Computed values

When C_O-H complex near the a-HfO2/a-InGaZnO4 interface (at a depth of 6.7 Å in amorphous InGaZnO4 from interface 1) is calculated with HISS (remark: one site in one model; a metastable level in HSE06; the passivant doesn't stay bonded at the defect; includes a wider rearrangement of the stack; an unsure charge correction; its depth differs with its charge; the same calculation in HSE06 missed its lab check), the +4/+3 trap level above the valence band edge of amorphous InGaZnO4 is 1.81 eV.

We ran DFT-HSE06 on oxygen vacancy with incorporated selenium near the interface between amorphous SiO2 and the amorphous InGaZnO4 beneath it (at a depth of 1.3 Å in amorphous InGaZnO4 from interface 1) (remark: one site in one model; a metastable level; includes a wider rearrangement of the stack; this method missed its lab check) and found that its +3/+2 trap level above the valence band edge of amorphous InGaZnO4 is 1.34 eV and its +1/0 trap level above the valence band edge of amorphous InGaZnO4 is 1.59 eV.